[scalar-relativistic PBE0] two-atom system of uncharged Cr and Ni in free space, lowest electronic state found, relative to the separate atoms (remark: not checked against measurements): interaction energy (0.25 Å apart) = 7341.5 eV, interaction energy (0.3 Å apart) = 4722.4 eV, interaction energy (0.35 Å apart) = 3208.4 eV, interaction energy (0.4 Å apart) = 2279.1 eV, interaction energy (0.45 Å apart) = 1603.3 eV, interaction energy (0.5 Å apart) = 1117.2 eV